First-principles data

* trisilylamine adsorbed on dried amorphous SiO2, with strained, exposed Si and 1.4 free OH per nm², coverage 0.69 per nm², intact: ωB97M-V//r2SCAN+rVV10 (remark: the same calculation in r2SCAN+rVV10 missed its lab check; one small patch, and a learned potential made the glass; the surface is metastable, as it has a lower form; at best metastable, as a reacted form is lower in r2SCAN+rVV10) adsorption energy, negative when adsorption is favourable -1.35 eV